Calculations on Al₆P₂AsSb₃ (P3m1, #156) (+1.5% equibiaxial strain in (112̄0)) with r²SCAN yield a mean atomic volume of 25.7 Å³ per atom.